[PET-OMAD-S+D3(BJ) (machine-learned potential)] Cd3S2Te in C2/c: volume = 21.3 Å³/atom